First-principles data

crystal & system & functional & remark & result \\
\hline
bare hexagonal La2O3(0001) & ordered monolayer of the carboxylic acid C13H26O2 (R-COOH → RCOO* + H*, R = dodecyl, H* on a surface anion), 4.99 molecules per nm², 2 per cell & optB88-vdW on rev-vdW-DF2 geometries & not checked against measurements; includes a rearrangement of the surface & grafting energy per molecule from the vapour onto the ungrafted surface (favourable when negative) -2.99 eV \\
clean Ni(111) single-crystal surface & ordered monolayer of the phosphonic acid C11H23O3P (R-PO(OH)2 → RPO3H* + ½ H2, R = undec-10-enyl), packing density 4.81 molecules/nm², 1 per supercell & optB88-vdW on rev-vdW-DF2 geometries & not checked against measurements & grafting energy per molecule from the vapour onto the ungrafted surface (favourable when negative) -2.77 eV \\
bare (110)-oriented RuO$_2$ surface & ordered monolayer of the amine C8H19N (R-NH2 → RNH2*, R = octyl), packing density 3.4 molecules/nm², 2 per supercell & rev-vdW-DF2 & not checked against measurements; r2SCAN+rVV10's magnetism here may be an artefact; without spin, though the layer may be magnetic & grafting energy per molecule from the vapour onto the ungrafted surface (favourable when negative) -2.48 eV; reaction energy per unit area relative to the uncoated surface and gas-phase molecules (negative = favorable) -8.4 eV/nm² \\
clean Al(111) single-crystal surface & ordered monolayer of the thiol C12H10S (R-SH → RS* + ½ H2, R = biphenyl-4-yl), packing density 3.63 molecules/nm², 1 per supercell & r2SCAN+rVV10 on rev-vdW-DF2 geometries & not checked against measurements; a thicker slab binds a little more weakly & grafting energy per molecule from the vapour onto the ungrafted surface (favourable when negative) -1.87 eV \\
uncovered (110) surface of SnO$_2$ with the rutile structure & ordered monolayer of the thiol C11H22S (R-SH → RS* + H*, R = undec-10-enyl, H* on a surface anion), packing density 3.11 molecules/nm², 2 per supercell & r2SCAN+rVV10 on rev-vdW-DF2 geometries & not checked against measurements; sensitive to the slab's thickness & grafting energy per molecule from the vapour onto the ungrafted surface (favourable when negative) -2.85 eV \\
bare wurtzite ZnO(10-10) & ordered monolayer of the phosphonic acid C6H6F9O3P (R-PO(OH)2 → RPO3H* + H*, R = 1H,1H,2H,2H-perfluorohexyl, H* on a surface anion), 2.39 molecules per nm², 2 per cell & BEEF-vdW on rev-vdW-DF2 geometries & not checked against measurements & grafting energy per molecule from the vapour onto the ungrafted surface (favourable when negative) -3.43 eV \\
bare monoclinic ZrO$_2$(001) substrate & ordered monolayer of the carboxylic acid C13H26O2 (R-COOH → RCOO* + H*, R = dodecyl, H* on a surface anion), packing density 3.73 molecules/nm², 1 per supercell & optB88-vdW on rev-vdW-DF2 geometries & not checked against measurements; the surface may rebuild to a lower form; includes a rearrangement of the surface & grafting energy per molecule from the vapour onto the ungrafted surface (favourable when negative) -3.67 eV \\
clean W(110) single-crystal surface & ordered monolayer of the carboxylic acid C13H26O2 (R-COOH → RCOO* + ½ H2, R = dodecyl), packing density 4.72 molecules/nm², 1 per supercell & r2SCAN+rVV10 on rev-vdW-DF2 geometries & not checked against measurements; a carboxylate has bent over, and binds through its carbon too & grafting energy per molecule from the vapour onto the ungrafted surface (favourable when negative) -3.31 eV \\
clean Au(111) single-crystal surface & ordered monolayer of the alcohol C4H10O (R-OH → RO* + ½ H2, R = butyl), packing density 3.92 molecules/nm², 2 per supercell & BEEF-vdW on rev-vdW-DF2 geometries & not checked against measurements; without the herringbone reconstruction & grafting energy per molecule from the vapour onto the ungrafted surface (favourable when negative) 0.96 eV; bare-surface work function Φ$_0$ 5.39 eV \\
bare rutile TiO2(110) & ordered monolayer of the sulfonic acid C18H38O3S (R-SO3H → RSO3* + H*, R = octadecyl, H* on a surface anion), 5.23 molecules per nm², 2 per cell & r2SCAN+rVV10 on rev-vdW-DF2 geometries & not checked against measurements; sensitive to the slab's thickness; not every molecule is bonded to the surface; protons moved, so the layer isn't quite the equation's product & grafting energy per molecule from the vapour onto the ungrafted surface (favourable when negative) -3.14 eV \\
4H-polytype SiC(0001) with every topmost Si atom bearing one OH & ordered monolayer of the aminosilane C10H17NSi (O-H* + R-SiMe2(NMe2) → O-SiMe2R* + HNMe2, R = phenyl), packing density 2.04 molecules/nm², 1 per supercell & optB88-vdW on rev-vdW-DF2 geometries & not checked against measurements; on the hexagonally stacked one of this polytype's two terraces; the reference surface relaxed to a lower form & grafting energy per molecule from the vapour onto the ungrafted surface (favourable when negative) -0.77 eV \\
clean Ag(111) single-crystal surface & ordered monolayer of the alkyne C8H6 (R-C≡CH → RCC* + ½ H2, R = phenyl), packing density 4.63 molecules/nm², 2 per supercell & BEEF-vdW on rev-vdW-DF2 geometries & not checked against measurements & grafting energy per molecule from the vapour onto the ungrafted surface (favourable when negative) -0.05 eV; bare-surface work function Φ$_0$ 4.65 eV \\
bare WC(0001), ending in W & ordered monolayer of the thiol C12H26S (R-SH → RS* + ½ H2, R = dodecyl), 5.47 molecules per nm², 2 per cell & r2SCAN+rVV10 on rev-vdW-DF2 geometries & not checked against measurements & grafting energy per molecule from the vapour onto the ungrafted surface (favourable when negative) -3.21 eV; bare-surface work function Φ$_0$ 5.15 eV \\
bare Rh(111) & ordered monolayer of the carboxylic acid C12H24O3 (R-COOH → RCOO* + ½ H2, R = 11-hydroxyundecyl), 4.02 molecules per nm², 1 per cell & optB88-vdW on rev-vdW-DF2 geometries & not checked against measurements & grafting energy per molecule from the vapour onto the ungrafted surface (favourable when negative) -2.28 eV \\
clean Cu(100) single-crystal surface & ordered monolayer of the carboxylic acid C13H10O2 (R-COOH → RCOO* + ½ H2, R = biphenyl-4-yl), packing density 3.94 molecules/nm², 2 per supercell & BEEF-vdW on rev-vdW-DF2 geometries & not checked against measurements & grafting energy per molecule from the vapour onto the ungrafted surface (favourable when negative) -1.28 eV; bare-surface work function Φ$_0$ 4.74 eV \\
bare RuAl(110) & ordered monolayer of the carboxylic acid C7H6O2 (R-COOH → RCOO* + ½ H2, R = phenyl), 3.99 molecules per nm², 2 per cell & optB88-vdW on rev-vdW-DF2 geometries & not checked against measurements; r2SCAN+rVV10's magnetism here may be an artefact & grafting energy per molecule from the vapour onto the ungrafted surface (favourable when negative) -1.87 eV \\